First-principles data

crystal  system  method  remark  shortest pseudocubic lattice parameter [Å]  intermediate pseudocubic lattice parameter [Å]  longest pseudocubic lattice parameter [Å]
orthorhombic antipolar HfO$_2$ (space group No. 61, Pbca) containing yttrium on 6.25% of its cation sites and charge-balancing oxygen vacancies on 1.56% of its O sites  clamped to the polar phase's (111) plane at -3% biaxial strain, in its own lowest orientation, one quasi-random Hf30Y2O63 cell  r2SCAN+rVV10  not checked against measurements  4.975  5.020  5.165
Pca2₁ HfO$_2$ with 6.25% Er on cation sites, compensated by vacancies on 1.56% of O sites  clamped to the polar phase's (111) plane at -2% biaxial strain, in its own lowest orientation, one quasi-random Hf30Er2O63 cell  DFT (r2SCAN)  not checked against measurements  5.022  5.055  5.210
polar orthorhombic (Pca21) ZrO$_2$ with Ce on 6.25% of the cation sites  clamped to the polar phase's (001) plane at +3% biaxial strain, in its own lowest orientation, one quasi-random Zr30Ce2O64 cell  DFT-LDA  not checked against measurements  4.935  5.195  5.386
orthorhombic antipolar ZrO$_2$ (space group No. 61, Pbca) containing gallium on 6.25% of its cation sites and charge-balancing oxygen vacancies on 1.56% of its O sites  clamped to the polar phase's (111) plane at -3% biaxial strain, in its own lowest orientation, one quasi-random Zr30Ga2O63 cell  r2SCAN+rVV10  not checked against measurements  4.967  5.041  5.195
antipolar orthorhombic (Pbca) ZrO2 with N on 1.56% of the anion sites and H on 1.56% of the anion sites  stress-free, Zr32O62NH cell  r2SCAN+rVV10  not checked against measurements  5.034  5.092  5.258
antipolar orthorhombic (Pbca) Hf0.75Zr0.25O2 with Al on 12.5% of the cation sites and compensating vacancies on 3.12% of the O sites  stress-free, one quasi-random Hf21Zr7Al4O62 cell  DFT (PBEsol)  not checked against measurements  4.997  5.062  5.158
vacancy-compensated C-doped tetragonal Hf$_{0.5}$Zr$_{0.5}$O$_2$ (P42/nmc), with C on 3.12% of anion sites and vacancies on 3.12% of O sites  stress-free, one quasi-random Hf16Zr16C2O60 cell  DFT (PBEsol)  not checked against measurements  5.073  5.077  5.129
Mg/Mo co-doped tetragonal HfO$_2$ (P42/nmc) with 6.25% Mg and 6.25% Mo on the cation sites  stress-free, one quasi-random Hf28Mg2Mo2O64 cell  DFT (PBEsol)  not checked against measurements; the tetragonal cell is distorted, and is tetragonal only on average  5.057  5.061  5.153
antipolar orthorhombic (Pbca) HfO2 with Al on 12.5% of the cation sites and compensating vacancies on 3.12% of the O sites  clamped to the polar phase's (111) plane at +2% biaxial strain, in its own lowest orientation, one quasi-random Hf28Al4O62 cell  DFT (r2SCAN)  not checked against measurements  5.009  5.099  5.236
orthorhombic antipolar ZrO$_2$ (space group No. 61, Pbca) containing magnesium on 6.25% of its cation sites and charge-balancing oxygen vacancies on 3.12% of its O sites  clamped to the polar phase's (111) plane at 0% biaxial strain, in its own lowest orientation, one quasi-random Zr30Mg2O62 cell  r2SCAN+rVV10  not checked against measurements  5.052  5.118  5.236
antipolar Pbca phase of HfO$_2$ with Y and V substituted on 3.12% and 3.12% of the cation sites, respectively  stress-free, one quasi-random Hf30YVO64 cell  DFT (r2SCAN)  not checked against measurements  5.005  5.066  5.228
O-deficient nonpolar orthorhombic HfO$_2$ (Pbcn) with uncompensated vacancies on 3.12% of the O sites  clamped to the polar phase's (111) plane at +2% biaxial strain, in its own lowest orientation, Hf32O62 cell  r2SCAN+rVV10  not checked against measurements  4.994  5.163  5.515
non-polar Pbcn phase of HfO$_2$ with 9.38% of the cations replaced by Ga and 9.38% by V  stress-free, one quasi-random Hf26Ga3V3O64 cell  DFT (PBEsol)  not checked against measurements  4.844  5.116  5.667
Sr-doped m-HfO$_2$ (space group P21/c), 3.12 cat.% Sr, with 1.56% compensating and 1.56% uncompensated vacancies on the O sites  stress-free, one quasi-random Hf31SrO62 cell  DFT-LDA  not checked against measurements  5.050  5.153  5.212
Pca2₁ Hf$_{0.5}$Zr$_{0.5}$O$_2$ with 12.5% Y on cation sites, compensated by vacancies on 3.12% of O sites  clamped to the polar phase's (001) plane at +2% biaxial strain, in its own lowest orientation, one quasi-random Hf14Zr14Y4O62 cell  DFT-LDA  not checked against measurements  4.974  5.137  5.299
antipolar orthorhombic (Pbca) ZrO2 with Y on 12.5% of the cation sites and compensating vacancies on 3.12% of the O sites  clamped to the polar phase's (001) plane at -2% biaxial strain, in its own lowest orientation, one quasi-random Zr28Y4O62 cell  r2SCAN+rVV10  not checked against measurements  4.999  5.177  5.299